Calculated properties

When CuNi7 (Fm-3m) is calculated with DFT (PBEsol), the electronic DOS in a window of about ±0.2 eV centered on the Fermi energy is 1.379 states/eV per atom, the degree of spin polarisation around EF is -73.40 %, the G_Hill is 97.99 GPa, the E_VRH is 256.1 GPa, the elastic stiffness constant C11 is 295.4 GPa and the elastic stiffness constant C12 is 183.9 GPa.
When In3Ga2Sb4As (R3m) is calculated with MACE-MPA-0 (machine-learned potential) (remark: without LO-TO splitting), the highest Γ-point phonon frequency is 223 cm-1.